Computed values

Ta segregant at the Σ11 (332)[1-10] STGB in fcc Cu, solute at the Cu site with the most free volume, 1 atom per 1.20 nm² by DFT (r2SCAN) (remark: this method missed its lab check) -> segregation energy from a substitutional site in bulk Cu (negative if bound) -0.42 eV